{"compound": "ordered TaW0.5Mo0.5", "space_group": "#123", "method": "r2SCAN", "bulk modulus B [GPa]": 249}